Relaxed structures from a DFT study of interstitial O near the interface of amorphous HfO2 on amorphous InGa3Zn2O8

They can include metastable forms and reference structures, such as a clean host or a free molecule. Learned potentials proposed many of the starting structures, and made any amorphous part.

A periodic cell (Ga60Hf80In20O321Zn40, charge -2), relaxed in HSE06:
521
Lattice="11 11 0 -11 11 0 0 0 25.96" pbc="T T T"
O -4.742 8.403 0.006
O 6.235 8.408 0.003
Ga 0.838 4.826 0.17
Ga 0.866 15.883 0.155
O 0.618 1.334 0.399
O 0.645 12.367 0.406
Ga -9.213 9.406 0.581
Ga 1.779 9.352 0.561
O 4.47 5.738 0.726
O -6.7 10.998 0.676
O 4.253 10.993 0.655
O 4.489 16.761 0.736
O 0.482 8.063 0.83
O -0.752 5.827 0.931
O -7.597 8.472 0.91
O 3.404 8.461 0.883
O -0.713 16.899 0.899
O 0.372 19.226 0.894
Zn -6.245 12.904 1.006
Zn 4.752 12.882 1.034
In -1.293 2.428 1.1
In -1.243 13.475 1.123
O 7.769 9.902 1.247
O -3.292 9.974 1.282
O 1.796 16.563 1.642
O 1.79 5.501 1.659
O -3.837 5.859 1.696
Zn -3.704 11.866 1.689
O -3.855 16.874 1.712
Zn -3.934 7.963 1.765
Zn 7.039 8.011 1.797
In -1.235 9.815 1.828
Zn 7.297 11.759 1.751
In -1.198 20.766 1.838
O 1.003 10.37 1.942
O -9.915 10.414 2.001
Ga -6.509 9.79 2.105
Ga 4.523 9.833 2.121
O 6.164 13.671 2.131
Zn -5.342 15.604 2.069
Zn 5.661 15.596 2.083
Ga -9.623 12.311 2.153
Ga 1.415 12.297 2.154
O -7.868 13.035 2.2
O 3.149 13.021 2.227
O -4.802 13.655 2.154
Ga 0.47 6.767 2.257
O -1.995 7.784 2.342
Ga 0.474 17.806 2.254
O 0.561 3.021 2.412
In 3.414 6.779 2.426
O 9.378 11.821 2.443
O 0.58 14.041 2.414
O -2.027 18.757 2.389
Ga -2.135 5.609 2.539
O -1.686 11.887 2.467
In 3.428 17.773 2.453
O -2.118 3.724 2.557
O -2.093 14.779 2.573
Ga -2.158 16.679 2.571
Zn 2.583 3.854 2.709
O -5.807 8.095 2.85
O 5.138 8.068 2.822
Zn 2.596 14.818 2.776
O 5.865 10.996 2.956
O -5.224 11.082 2.97
O 1.678 7.864 3.123
O 1.696 18.884 3.13
O 4.179 4.925 3.367
O 4.175 15.946 3.376
O -0.432 5.78 3.544
O -7.634 10.187 3.522
O 3.32 10.209 3.464
O -0.455 16.836 3.522
Zn -3.475 13.929 3.62
Zn 7.476 13.872 3.596
Ga 1.506 9.677 3.712
Zn -6.932 12.045 3.709
Ga -9.469 9.683 3.754
Ga 0.113 4.056 3.903
Zn 4.102 12.01 3.868
Ga 0.081 15.109 3.867
O -0.794 9.67 3.975
O -0.775 20.663 3.997
O -9.878 11.763 4.146
O 1.123 11.759 4.069
O -2.838 6.077 4.292
O -2.835 17.062 4.351
In -2.011 7.99 4.491
Ga -4.275 10.69 4.472
In -0.957 11.806 4.491
In 10.012 11.78 4.517
O 1.786 15.437 4.55
In -2.045 19.008 4.521
O 1.851 4.252 4.585
O 6.998 8.865 4.557
Ga -5.62 7.918 4.71
Ga 5.362 7.894 4.669
O -3.957 8.923 4.681
Ga 6.729 10.67 4.678
O 7.91 12.207 4.756
O 3.395 6.902 4.865
O -3.005 12.006 4.944
O 3.452 17.935 4.892
O -0.771 13.985 5.048
O -0.785 2.953 5.072
O -4.41 14.594 5.12
O 6.526 14.65 5.06
Ga 3.413 5.067 5.156
O 3.464 13.309 5.167
Ga 3.399 16.069 5.162
O -7.309 13.019 5.267
Ga -3.829 5.242 5.547
O 1.534 9.29 5.544
O 5.29 11.445 5.522
Ga -3.842 16.233 5.588
O 1.563 20.32 5.596
O -5.108 6.516 5.732
O 5.816 6.458 5.691
O -5.167 11.296 5.958
In -9.089 12.333 6.001
In 1.804 12.414 5.982
Ga 2.691 8.035 6.097
Zn 5.002 13.929 6.12
Ga 2.718 19.048 6.134
Zn -5.957 13.965 6.209
O -6.48 8.739 6.332
O 4.495 8.742 6.27
O -1.31 7.925 6.445
O -1.271 18.917 6.433
O -0.251 11.384 6.541
O 7.63 10.536 6.636
Ga 7.62 12.368 6.638
Zn -0.035 9.372 6.67
O 10.583 11.311 6.655
Zn -0.055 20.378 6.669
Ga -0.593 3.387 6.839
O 4.026 4.579 6.838
Ga -3.571 12.158 6.764
Ga -0.638 14.454 6.815
O 4.034 15.604 6.84
Ga 4.561 10.518 6.882
Ga -6.302 10.426 7.079
O 0.998 2.605 7.337
O -0.506 5.125 7.34
O -3.086 5.218 7.262
O 2.859 11.094 7.303
O -0.532 16.194 7.314
O -3.118 16.254 7.311
Zn -5.386 7.289 7.426
Zn 5.581 7.304 7.367
O -8.021 11.046 7.361
O 0.963 13.719 7.357
O 6.307 13.348 7.475
O -1.972 2.292 7.612
Ga -1.934 6.658 7.623
O -4.701 13.361 7.59
O -1.972 13.376 7.598
Ga -1.937 17.682 7.6
O 1.966 7.491 7.686
O 1.993 18.464 7.715
O -2.723 10.809 7.791
O 7.357 7.806 8.088
O -3.635 7.691 8.236
Ga -1.109 11.682 8.203
Zn 0.914 16.894 8.237
Zn 0.869 5.942 8.288
Ga 7.227 9.675 8.309
O 5.554 10.529 8.399
Ga 9.96 11.593 8.426
O -5.241 10.436 8.554
In -3.387 3.676 8.695
O 0.342 9.904 8.654
In -3.375 14.67 8.731
O 0.369 20.867 8.724
Ga 4.173 4.751 8.792
Ga -3.606 9.461 8.848
Ga 4.158 15.716 8.752
O -6.498 6.73 8.896
O 4.498 6.764 8.865
Ga -8.814 10.417 8.914
Ga 2.159 10.424 8.874
Zn 1.757 2.696 9.029
Zn 1.741 13.724 9.042
Zn 5.503 12.513 9.093
O -7.232 13.933 9.097
O 3.74 13.908 9.119
O -0.857 6.961 9.195
O 8.48 10.711 9.161
Zn -5.501 12.498 9.16
O -0.853 17.976 9.185
Ga 2.791 7.479 9.408
Ga 2.82 18.436 9.441
O 5.94 15.707 9.518
O -5.021 15.762 9.529
O 2.344 5.553 9.562
O -7.576 9.228 9.561
O 3.402 9.257 9.569
O 2.342 16.495 9.581
Ga -0.338 8.767 9.996
O -9.001 11.865 9.965
O 1.937 11.852 9.974
O -1.117 12.044 10.039
Ga -0.22 19.606 9.997
In 6.304 6.803 10.111
O -2.121 9.391 10.133
O -3.855 13.113 10.135
O 7.151 13.132 10.07
O -0.879 1.279 10.2
In -4.724 6.68 10.202
O 6.49 8.97 10.334
O -2.18 4.229 10.412
O -4.656 8.876 10.485
O -2.208 15.23 10.513
O 1.274 7.91 10.558
Ga 4.889 9.907 10.648
O 1.349 18.85 10.635
Ga -1.483 5.917 10.672
Ga -6.221 9.905 10.737
O -6.187 11.717 10.74
O 4.862 11.72 10.716
O 1.022 14.246 10.741
Ga -1.488 16.932 10.689
O 1.186 3.244 10.764
Ga 8.31 11.847 10.804
Ga -2.716 11.958 11.002
O -2.858 18.017 11.021
In 3.389 13.023 11.142
In -7.594 13.157 11.129
O -2.891 6.921 11.158
Zn 0.478 11.53 11.15
Zn -10.362 11.484 11.273
O -1.229 20.365 11.296
Ga 1.861 4.912 11.409
Ga 1.812 15.86 11.42
O 3.605 4.201 11.55
Ga 7.988 8.923 11.642
Zn 7.302 14.417 11.605
O -0.053 5.379 11.653
Ga -3.128 8.85 11.679
Zn -3.756 14.483 11.686
O 3.503 15.035 11.679
O -0.055 16.454 11.691
O 0.059 9.679 11.825
In -0.682 3.079 11.932
O -5.931 6.677 11.891
O 5.244 6.686 11.887
In -0.72 14.183 12.045
O 7.507 10.77 12.107
O -3.391 10.73 12.19
O 4.471 9.362 12.334
O -6.632 9.407 12.431
O -9.759 9.952 12.383
O 8.454 13.036 12.414
Ga 4.827 5.083 12.526
Ga 1.108 8.118 12.456
O -2.586 13.087 12.511
Ga 4.742 16.038 12.511
Ga 1.314 19.088 12.562
O 2.088 6.448 12.751
O 2.125 17.34 12.83
O 2.882 12.039 12.898
O 0.07 12.344 12.876
O 0.185 1.404 12.972
O -7.921 12.303 12.954
O 6.229 15.081 12.969
O -4.948 14.85 13.076
Zn -5.42 8.126 13.206
Zn 5.707 8.117 13.178
O 1.402 3.937 13.272
O 7.585 8.306 13.308
O 1.229 14.826 13.299
O -0.448 7.481 13.367
O -3.489 8.281 13.363
Zn -7.951 10.353 13.414
Zn -0.42 21.34 13.393
Zn -0.598 10.468 13.465
O -0.31 18.565 13.469
Zn 3.442 10.261 13.587
O -1.386 15.298 13.732
O -1.219 4.155 13.766
Hf 0.217 5.584 13.81
Hf 0.179 16.609 13.857
O 2.087 8.685 14.025
Hf 7.482 11.791 13.96
Hf 1.786 2.224 14.08
Hf -3.589 11.823 14.078
Hf 1.689 13.096 14.065
O 4.262 5.32 14.304
O 4.267 16.121 14.342
O 2.216 19.457 14.291
Zn -2.076 7.574 14.472
O 8.978 10.68 14.548
Zn -2.016 18.746 14.464
Hf 3.166 6.979 14.64
O -2.099 10.707 14.7
O 5.791 12.987 14.703
Hf 3.196 17.792 14.818
O 4.899 7.993 14.942
O -5.271 12.842 14.906
O -6.013 7.745 15.016
O 0.402 10.625 15.125
Hf 5.711 14.952 15.053
O -4.791 10.433 15.236
Hf -5.716 14.793 15.171
O 0.35 21.449 15.206
O 1.636 5.775 15.293
O 6.15 10.596 15.26
O -2.466 13.147 15.301
O 8.593 13.109 15.273
O 1.602 16.588 15.343
O -7.918 10.78 15.381
O 3.251 10.647 15.484
O 3.144 13.542 15.485
O -7.8 13.95 15.484
O -3.691 5.004 15.588
O -0.926 5.929 15.577
O -3.967 15.896 15.621
O -0.987 16.935 15.604
Hf -1.87 4.075 15.744
O 0.577 13.043 15.744
Hf -2.105 15.166 15.699
O 0.717 1.937 15.792
Hf 10.023 11.773 16.029
Hf 1.582 9.426 16.149
Hf -1.038 11.849 16.084
Hf 4.663 11.93 16.093
O -3.02 18.932 16.095
Hf 1.634 20.35 16.15
O -2.928 7.863 16.16
Hf -6.251 11.515 16.238
Hf -4.774 8.686 16.385
Hf 6.16 8.843 16.4
O 2.733 7.675 16.579
O 2.703 18.498 16.703
O 0.008 8.078 16.772
O 0.001 19.035 16.801
O -0.007 4.023 16.953
Hf 0.659 6.153 17.023
O -0.067 15.03 17.001
Hf 0.62 17.104 17.044
Hf 1.851 13.944 17.148
O 5.43 14.931 17.063
Hf 1.927 2.949 17.168
O -5.709 14.948 17.178
O 5.478 7.164 17.541
O -6.209 9.722 17.462
O -1.01 10.376 17.512
O 9.952 10.351 17.503
O -5.452 7.153 17.645
O 5.974 12.178 17.614
O -2.511 4.231 17.693
O -4.944 12.132 17.7
O -2.581 15.277 17.676
Hf -1.893 19.43 17.741
O -1.36 1.809 17.831
Hf -4.122 5.532 17.837
Hf -1.861 8.472 17.802
O 4.893 9.714 17.848
O -7.458 12.72 17.817
Hf -4.247 16.534 17.808
O 7.422 9.59 17.949
O -8.791 9.991 17.929
O 2.142 10.07 17.894
O -1.454 12.823 17.868
O 3.505 12.828 17.876
O 2.164 4.816 17.983
O -3.611 9.554 18.022
O 2.142 15.786 18.003
Hf 3.689 8.056 18.412
Hf -7.307 8.046 18.45
O 1.131 1.756 18.632
O 1.053 12.714 18.561
O -2.74 6.779 18.701
O -2.806 17.784 18.663
Hf -5.719 13.743 18.842
Hf 5.28 13.784 18.81
Hf -0.954 14.631 18.844
Hf -0.893 3.604 18.857
O -0.228 5.709 18.876
O -0.249 16.739 18.899
O 1.685 7.499 19.009
O 1.702 18.529 19.109
Hf 6.419 10.901 19.205
Hf -0.833 11.438 19.226
Hf 10.094 11.398 19.217
Hf -4.436 10.975 19.326
Hf -8.296 11.438 19.305
Hf 2.692 11.454 19.311
O -4.881 15.66 19.494
O 6.151 15.663 19.466
O 3.854 6.39 19.636
O -0.852 8.379 19.583
O 3.846 17.342 19.624
O -0.915 19.367 19.565
O 6.924 13.043 19.799
Hf 1.796 5.605 19.892
O -4.031 13.055 19.855
Hf 1.78 16.605 19.91
O -7.451 9.403 20.034
O -6.325 11.912 19.991
O 4.634 11.909 19.983
O 3.294 9.387 20.087
O -10.209 10.707 20.146
O -2.527 10.79 20.145
O 8.375 10.779 20.093
O 0.818 10.736 20.179
O -2.14 15.489 20.246
O 0.762 3.877 20.316
O -2.098 4.463 20.258
O 0.734 14.881 20.301
O -1.091 2.044 20.427
Hf -1.525 6.444 20.442
O -1.097 13.067 20.44
O -6.839 14.397 20.433
O 4.197 14.415 20.435
Hf -1.584 17.462 20.426
Hf 0.976 8.734 20.526
Hf 0.86 19.715 20.542
O 6.132 9.734 20.92
O -4.759 9.776 20.989
O 2.364 12.588 21.12
Hf 4.723 5.292 21.175
O -8.614 12.515 21.152
Hf 4.726 16.298 21.181
O 0.414 6.74 21.266
O -2.896 7.657 21.343
Hf -3.408 14.296 21.3
Hf 7.576 14.266 21.254
O 0.365 17.743 21.304
O -2.966 18.665 21.321
Hf 0.596 2.262 21.494
Hf 0.571 13.298 21.524
O 2.663 5.574 21.728
O 2.661 16.594 21.737
Hf -2.807 9.6 21.831
Hf 8.072 9.617 21.782
Hf 4.367 9.032 21.868
Hf -6.555 9.052 21.861
O -0.767 20.427 21.934
O -4.376 4.901 21.995
O -5.693 7.171 21.984
O 5.266 7.164 22
O -0.661 9.444 21.966
Hf -6.789 12.99 22.018
Hf 4.199 12.989 21.999
O -4.4 15.908 22.017
O 2.289 8.401 22.141
O 2.306 19.44 22.067
O -1.877 5.679 22.491
O -6.72 10.958 22.546
O 4.219 10.951 22.527
O 6.204 13.144 22.499
O -4.781 13.16 22.527
O -1.922 16.688 22.475
O -2.325 2.782 22.895
Hf -3.765 6.667 22.948
O -2.307 13.808 22.931
O -6.782 14.954 22.905
O 4.215 14.958 22.896
Hf -3.799 17.68 22.949
O 0.486 3.425 23.114
Hf 1.623 6.729 23.064
O 0.469 14.471 23.128
Hf 1.654 17.79 23.054
O 0.418 0.915 23.227
O 0.432 11.942 23.243
O 7.125 8.722 23.449
O 8.631 10.762 23.446
O -3.823 8.715 23.463
O -2.28 10.72 23.509
Hf -0.375 21.15 23.716
Hf -1.329 4.3 23.822
Hf -0.272 10.135 23.776
Hf -1.335 15.365 23.845
O 0.36 8.173 23.985
O -6.744 8.915 24.022
O 4.231 8.917 24.016
O -7.826 12.695 24.023
O 3.15 12.7 24.023
O 0.405 19.245 23.985
O 3.088 6.337 24.398
Hf -3.905 13.238 24.423
Hf 7.072 13.202 24.403
O 3.098 17.36 24.401
O 0.288 5.756 24.493
O -5.226 5.967 24.47
O 5.772 5.976 24.48
O 0.301 16.81 24.464
Hf -7.052 10.851 24.572
Hf 3.911 10.855 24.564
Hf 1.272 2.135 24.672
O -2.574 6.675 24.743
O -4.89 11.318 24.714
O 6.053 11.306 24.685
Hf 1.262 13.188 24.675
O -2.55 17.694 24.727
Hf 4.122 4.484 24.782
Hf 4.139 15.483 24.774
O -2.981 3.948 24.995
O -9.051 10.349 24.998
O 1.873 10.293 24.957
O -2.991 15 25.004
Hf -3.489 9.928 25.123
Hf 7.479 9.93 25.11
Hf -0.815 7.334 25.384
Hf -6.388 7.454 25.373
Hf 4.593 7.463 25.367
O -5.593 14.014 25.416
O 5.403 14.004 25.389
Hf -0.804 18.377 25.358
O -1.426 20.414 25.407
O -0.346 3.464 25.521
O 2.31 3.802 25.465
O -1.378 9.408 25.509
O -0.335 14.523 25.535
O 2.319 14.841 25.453
Zn -3.778 5.49 25.794
Zn -3.778 16.548 25.804
O 8.162 12.321 25.916
O -2.775 12.386 25.909
